First-principles data

| formula | case | functional | remark | core-level Mo 3d5/2 binding energy (from the Fermi level, calibrated to one measured line) [eV] | core-level Mo 3d5/2 binding-energy shift (relative to the substrate's own line) [eV] |
|---|---|---|---|---|---|
| clean Mo(110) | surface Mo atom (bonded to 2 H and 10 Mo, and to P of the adsorbate; 0.1 Å above the adsorbate-free surface's top heavy atom) beside intact adsorbed PH3, coverage 0.89 × 10¹⁴ cm⁻² | RPBE ΔSCF on r²SCAN+rVV10 geometries | its lab check passed, but had no case like this; at best metastable, as a reacted form is lower | 227.70 | -0.20 |